DFT results

| Crystal | Symmetry | System | Functional | Remark | Result |
|---|---|---|---|---|---|
| La₃CuSiSe₇ | P6₃, no. 173 | Cu-site Cr (Cr_{Cu}) | r2SCAN+rVV10 with HSE06 band edges | - | emission bandwidth at 300 K for electron capture by a center of charge +2 0.38 eV |
| ferroelectric orthorhombic zirconia | - | O-site Cl (Cl_{O}), site 4a at 0.13 0.43 0.36 | HSE06 | further charges may be stable | FWHM at 300 K of the luminescence from hole capture by a centre of charge 0 0.58 eV |
| C₇H₆NNaO₃S₂ | P2₁2₁2₁, no. 19 | (011) surface plane, outermost layer H, subsurface O (out of NaCHO₂N), CH, O, S (out of CS), a half layer of C₂H₄, C (out of CS), C₂HO, NaCHON (out of NaCHO₂N), C and C₂H₂S | r2SCAN+rVV10 | - | height of occupied surface states above the valence-band maximum (VBM) 0.41 eV; half the trace of the surface stress tensor (tensile positive) 0.1 N/m |
| AgPtTeO₆ | C2/c, no. 15 | (001) surface plane, outermost layer 3 O, subsurface PtTe | r2SCAN | - | workfunction 8.46 eV |
| alpha-gallium phosphate | P3₁21, no. 152 | O-site Cl (Cl_{O}), site 6c at 0.13 0.73 0.8 | r2SCAN with HSE06 band edges | - | (−1/+1) transition level above the valence band 4.83 eV; (−1/+1) transition level below the conduction band 1.85 eV |
| ordered Cd₀.₇₅Zn₀.₂₅Te | P4̄3m, no. 215 | Zn antisite on the Cd site (Zn_{Cd}), in the growth that favours it most | r2SCAN+rVV10 with HSE06 band edges | - | defect formation energy at mid-gap 0.04 eV |
| KNaPrNbO5 | P4/nmm | (100) surface, ending in 2 O over KNaPrNbO | r2SCAN | - | E_surf 0.93 J/m² |
| NdCuS₂ | P2₁/c, no. 14 | H in an interstitial position (Hᵢ), in the growth that favours it most | r2SCAN with HSE06 band edges | - | defect formation energy at mid-gap 1.71 eV |
| Zr₂S | Pnnm, no. 58 | neutral vacant Zr site (Va_{Zr}), site 4g at 0.42 0.25 0, Zr-rich | r2SCAN | - | unrelaxed defect formation energy 1.89 eV; change in total magnetic moment 0.0 Bohr magnetons |
| LiTbSe2 | R-3m | Li on Tb's site | HSE06 | further charges may be stable; 4f levels left out | (−2/0) transition level above the valence band 0.53 eV; (−2/0) transition level below the conduction band 1.77 eV |
| alpha-quartz silica | - | F–F defect pair (F_{O}–F_{O}) | HSE06 | - | (0/+2) transition level above the valence band 3.37 eV; (0/+2) transition level below the conduction band 4.41 eV; (−2/0) transition level above the valence band 7.11 eV; (−2/0) transition level below the conduction band 0.68 eV |
| Sn₆SiO₈ | F4̄3m, no. 216 | (100) surface plane, outermost layer 2 O, subsurface 4 Sn, from the bulk band edges | HSE06 | - | E_vac − E_CBM 3.98 eV |
| sillimanite (Al₂SiO₅) | - | interstitial Si (Siᵢ) | DD-RSH-CAM | - | (+3/+4) transition level above the valence band 4.55 eV; (+3/+4) transition level below the conduction band 5.00 eV; (0/+1) donor level above the valence band 6.27 eV; (0/+1) donor level below the conduction band 3.28 eV; (−3/0) transition level above the valence band 8.08 eV; (−3/0) transition level below the conduction band 1.47 eV |
| ZnS | F-43m | La migration by the interstitial mechanism, zinc-blende, charge +3 | r2SCAN | - | E_mig for 3D diffusion 0.90 eV |
| BaSi₂O₂N₂ | Pbcn, no. 60 | N-site C (C_{N}) | HSE06 | - | (0/+1) donor level above the valence band 0.59 eV; (0/+1) donor level below the conduction band 3.84 eV; (−1/0) acceptor level above the valence band 2.16 eV; (−1/0) acceptor level below the conduction band 2.28 eV |
| Ba₄In₆O₁₃ | Iba2, no. 45 | - | r2SCAN | - | formation energy from the elements -2.20 eV/atom |
| In₀.₆₂₅Rh₀.₃₇₅N | P6₃mc, no. 186 | random-alloy phase | r2SCAN | The cell didn't keep the structure that is given, since its atoms lie 0.29 Å (rms) from their sites, so its values are those of a distorted form | formation energy from the elements 0.31 eV/atom |
| CeOs₂B₂ | Fddd, no. 70 | B vacancy diffusion, path: the easiest | r2SCAN on a learned potential's paths | - | migration energy 3.30 eV |
| LaRhSn₂ | Cmcm, no. 63 | single zirconium impurity atom | r2SCAN | it replaces Sn | enthalpy of dissolution per solute atom at saturation 0.31 eV; misfit volume ΔV 2.1 Å³ per solute atom |
| M'-yttrium tantalate | P2/c, no. 13 | interstitial Y (Yᵢ) | r2SCAN with HSE06 band edges | - | ZPL energy for hole capture by the +2 charge state 3.61 eV; reorganisation energy λ for hole capture by a centre of charge +2 0.64 eV; avg. phonon energy (h⁺ capture at q = +2) 64 meV; classical NMP hole-capture barrier (initial charge state +2) 3.42 eV; peak emission energy Eem for hole capture at charge +2 (if radiative) 2.97 eV; FWHM at 300 K of the luminescence from hole capture by a centre of charge +2 0.52 eV |
| CrSbSe3 | Pnma | (001) surface, ending in Se over Sb | r2SCAN+rVV10 | - | half the trace of the surface stress tensor (tensile positive) 0.3 N/m |
| Sc₃CoGa₅ | P6̄2m, no. 189 | single iridium impurity atom | r2SCAN | it replaces Co; with a chemical potential of -0.62 eV for the replaced atom | solution energy relative to the elemental solute -2.03 eV |
| columbite-type magnesium niobate | - | Mg antisite on the Nb site (Mg_{Nb}) | r2SCAN with HSE06 band edges | further charges may be stable | (−1/0) acceptor level above the valence band 1.61 eV; (−1/0) acceptor level below the conduction band 3.59 eV; (−2/−1) double acceptor level above the valence band 1.63 eV; (−2/−1) double acceptor level below the conduction band 3.57 eV; (−3/−2) triple acceptor level above the valence band 2.59 eV; (−3/−2) triple acceptor level below the conduction band 2.61 eV |
| Ca2TiO4 | Pnma | Ca vacancy, site 4a at 0 0 0, in the growth that favours it most | r2SCAN with HSE06 band edges | further charges may be stable | defect formation energy at mid-gap 1.99 eV |
| DyNiP | P6₃/mmc, no. 194 | (101̄0) surface plane, outermost layer 0.5 Dy (out of 2 Dy), subsurface Ni (out of NiP), P (out of NiP), 1.5 Dy (out of 2 Dy) and NiP | r2SCAN | - | E_surf 1.95 J/m² |
| Mn₂SCl₂ | P3̄m1, no. 164 | - | HSE06 | - | calculated monolayer bandgap Eg 3.83 eV |
| barium monosilicide | Cmcm, no. 63 | (001) surface plane, outermost layer BaSi, subsurface BaSi | r2SCAN | - | workfunction 2.33 eV |
| Zr5Te4 | I4/m | dilute Al solute | r2SCAN | it replaces Te; with a chemical potential of -2.06 eV for the replaced atom | solution energy relative to the elemental solute 0.66 eV |
| α-quartz germanium dioxide | P3₁21, no. 152 | vacancy–P defect pair (Va_{O}–P_{Ge}) | r2SCAN | P_Ge–v_O(0) is lower with its parts further apart | (0/+1) donor level above the valence band 3.67 eV; (−1/0) acceptor level above the valence band 4.01 eV |
| Ca₃Fe₄V₆O₂₄ | P1̄, no. 2 | (010) surface plane, outermost layer O, subsurface FeO₂, from the bulk band edges | HSE06 | - | VBM depth below vacuum 8.02 eV |
| aluminum tantalate | C2/m, no. 12 | (001) surface plane, outermost layer 2 O, subsurface Al, from the bulk band edges | HSE06 | - | VBM depth below vacuum 8.30 eV |
| beta-strontium orthosilicate | - | H in an interstitial position (Hᵢ), in the growth that favours it most | r2SCAN with HSE06 band edges | - | defect formation energy at mid-gap 1.15 eV |